Compound & Symmetry & Method & Result \\
\hline
PtAlSn & F-43m & DFT (PBEsol) & bulk modulus K 127 GPa \\
InSc$_3$O$_6$ & Pcca, orthorhombic & DFT (r2SCAN) & magnetic moment per atom 0.00 μB/atom \\